Calculated properties

According to r2SCAN meta-GGA, Si3Ge (space group P-4m2) in which Te replaces 0.521% of the Si atoms (1.9×10²⁰ cm⁻³) (ordered alloy, periodic neutral dopants, site beside 2 Si and 2 Ge, undoped r2SCAN lattice, site symmetry mm2) (remark: not checked against measurements; another form is close in energy, and other methods may prefer it) has a mean nearest-neighbor distance of Te of 2.689 Å, a shortest nearest-neighbor distance of Te of 2.654 Å, a longest nearest-neighbor distance of Te of 2.725 Å, a displacement of Te from the lattice site of 0.00 Å and a mean nearest-neighbor distance of the replaced atom in the undoped host of 2.379 Å.